DFT results

transition-state theory on r²SCAN+rVV10 gives tetrakis(dimethylamido)hafnium adsorbed on a full inhibitor layer of HCOOH (bound by HCOOH + OH* → CHO2* + H2O; 6.7 per nm²), less one molecule per cell, on a-HfO2 slab with 6.7 surface OH per nm² (A = 1.19 nm² per cell) (remark: not checked against measurements; one patch of a glass that a learned potential made; with estimated vibrations) an activation energy for molecular desorption from the Arrhenius equation at 250 °C of 1.17 eV, a log10 of the prefactor of molecular desorption in s⁻¹ at 250 °C of 23.8, a log10 of the rate coefficient for molecular desorption in s⁻¹ at 150 °C of 9.9 and a log10 of the rate coefficient for molecular desorption in s⁻¹ at 250 °C of 12.5.
transition-state theory on optB88-vdW//r²SCAN+rVV10 gives the reaction [C6H6N]* + ZrCl4 → Cl* + [C6H6N]ZrCl3 at a full inhibitor layer of aniline (bound by aniline → C6H6N* + ½ H2; 4.5 per nm²) on bare TiN(100) (1.78 nm² cell, gas at 10 Pa) (remark: not checked against measurements; from a constrained structure, not a true saddle; in the adsorbed product the ligand only bridges to the surface; the constraint may raise the top; with estimated vibrations) a log10(r_net / s⁻¹) per site at 150 °C, competing reactions neglected of -15.9, a log10(r_net / s⁻¹) per site at 250 °C, competing reactions neglected of -13.1 and a log10(r_net / s⁻¹) per site at 350 °C, competing reactions neglected of -11.2.
optB88-vdW//r²SCAN+rVV10 predicts that tris(methylcyclopentadienyl)yttrium adsorbed on a full inhibitor layer of aniline (bound by aniline → C6H6N* + ½ H2; 2.7 per nm²) on bare W(110) slab (A = 1.48 nm² per cell) (remark: not checked against measurements) has an adsorption energy for molecular (undissociated) adsorption, negative if favorable of -1.23 eV.
transition-state theory on ωB97M-V//r²SCAN+rVV10 predicts that bis(cyclopentadienyl)ruthenium adsorbed on α-cristobalite SiO2(101) with 4.9 single silanols per nm² (1.63 nm² cell, gas at 10 Pa) (remark: not checked against measurements) has a log10 of the equilibrium fractional coverage of the molecular (non-dissociated) precursor state at 250 °C, ignoring its reactions of -5.2.